Calculated properties

| Formula | Space group | Method | Remark | Result |
|---|---|---|---|---|
| GaMg3 | I4/mmm | r²SCAN | without LO-TO splitting | highest zone-center phonon 281 cm⁻¹ |
| SnKSb | R3m | mBEEF | - | calculated smallest direct gap 0.583 eV |